rhombohedral RbNdSe₂(0001) with a cubic La₂Hf₂O₇(110) overlayer | r²SCAN+rVV10 | work of interfacial separation 0.55 J m-2 | shortest interatomic distance across the interface 2.73 Å | interface dipole Δ 1.85 eV
rhombohedral SrSn₂As₂(0001) with a tetragonal RuO₂(110) overlayer | r²SCAN+rVV10 | work of interfacial separation 1.12 J m-2 | shortest interatomic distance across the interface 2.00 Å | work function difference (RuO₂ minus SrSn₂As₂) 1.74 eV
β-Ga1.25Al0.75O3/β-Al0.5In0.25Ga1.25O3 heterojunction grown on β-Ga1.25Al0.75O3(001) | a dielectric-dependent hybrid + spin-orbit coupling (remark: this method failed a lab check: barrier for holes) | valence band lineup (β-Ga1.25Al0.75O3 measured from β-Al0.5In0.25Ga1.25O3) -0.161 eV
orthorhombic Pb₃O₄(100) with a cubic AlSb(110) overlayer | r²SCAN+rVV10 | work of interfacial separation 1.60 J m-2 | shortest interatomic distance across the interface 1.73 Å | interface dipole Δ -0.28 eV
tetragonal ZnSiAs₂(110) with a GaSe(0001) [P6̄m2] overlayer | r²SCAN+rVV10 | work of interfacial separation 0.21 J m-2 | shortest interatomic distance across the interface 3.56 Å | interface dipole Δ -0.05 eV
tetragonal Mg₂NF(101) with an orthorhombic Y₃Ge₄(001) overlayer | r²SCAN+rVV10 | shortest interatomic distance across the interface 2.39 Å | interface dipole Δ 1.93 eV
Ir(111)/1L-WS₂ junction | r²SCAN+rVV10 | work of adhesion W_adh for rigid separation 1.252 J m-2 | interlayer distance 2.311 Å | contact work function 5.600 eV | VL shift on addition of the two-dimensional layer -0.945 eV
hexagonal GaN(101̄0)/tetragonal SnO₂(110) | r²SCAN+rVV10 with HSE06 band edges | valence band lineup (GaN measured from SnO₂) 1.62 eV | conduction band lineup (GaN measured from SnO₂) 1.97 eV
Hf2Au on Si(001) | r²SCAN | areal energy density of the interface 0.51 J m-2
orthorhombic YCrO₃(100) with a cubic CoSi₂(110) overlayer | r²SCAN+rVV10 | shortest interatomic distance across the interface 1.72 Å | interface dipole Δ 1.46 eV
Pt₃Ga/Si(100) Schottky junction | r²SCAN with HSE06 band edges (remark: this method failed its lab check) | electron barrier height 0.56 eV | hole barrier height 0.56 eV
interstitial hydrogen impurity at the film-substrate interface of Si₀.₅Ge₀.₅ on Si(001), 0.84×10¹⁴ per cm² | r²SCAN (remark: the alloy is an ordered stand-in) | impurity energy at the interface relative to the Si interior 0.01 eV | interface segregation energy with respect to a bulk-like site in Si₀.₅Ge₀.₅ -0.10 eV
Ga₀.₇₅Al₀.₂₅Sb/InSb₀.₃₁₂₅P₀.₆₈₇₅ heterojunction grown on GaSb(001) | HSE06 + spin-orbit coupling | valence band lineup (Ga0.75Al0.25Sb measured from InSb0.3125P0.6875) 0.339 eV | theoretical band gap Eg of Ga0.75Al0.25Sb 0.880 eV
Hf₂Lu₂O₇ on top of 4H-SiC | r²SCAN with hybrid band edges (remark: a learned potential made the glass) | valence band offset (barrier for holes) 2.245 eV
V₃Sb/3C-SiC(100) Schottky junction | r²SCAN with HSE06 band edges (remark: this method failed its lab check) | electron barrier height 0.48 eV | hole barrier height 1.74 eV
orthorhombic MoO₃(100) with an orthorhombic Cu₃Al(001) overlayer | r²SCAN+rVV10 | shortest interatomic distance across the interface 1.74 Å | interface dipole Δ -1.98 eV